* RbLiHgF6 (space group P312), neutral F interstitial, 27-atom cell, from the pure elements: r2SCAN+SOC E$_{form}$ -0.25 eV
* Zr$_{2}$FePt$_{9}$ (space group No. 123), neutral platinum-site vacancy (V$_{Pt}$) (site 3 of 4), 24-atom supercell, referenced to the pure elements: PET-OMat-S (machine-learned potential) (remark: not the ground state) E$_{form}$ 2.07 eV